Simulation summary

crystal; case; functional; remark; result
bare m-HfO2(-111) surface; O atom (bonded to O and 2 Hf of the surface) of adsorbed atomic O, coverage 0.76 per nm²; r2SCAN on r2SCAN+rVV10 geometries; less sure, as electrons probably drifted into a level that the hole pulls down; "q_Bader(O) with the core hole (hole charge included) -0.36 e; ΔN_Bader of the adsorbate (core-hole state minus ground state, overestimates charge transfer) 0.73"
α-cristobalite SiO2(101) with 4.9 single silanols per nm²; "O atom (in CH5O3Si; bonded to O and Si) of the adsorbed product of the step O-SiH2Me* + O3 → O-SiHMe(OOOH)* (earlier: SiH3Me binds at O-H and loses H as H2), coverage 0.61 per nm²"; r2SCAN on r2SCAN+rVV10 geometries; the product may have lower forms; "Q_Bader of O (ground state) -0.81 e; q_Bader(O) with the core hole (hole charge included) -0.45 e; ΔN_Bader of the adsorbate (core-hole state minus ground state, overestimates charge transfer) 0.10"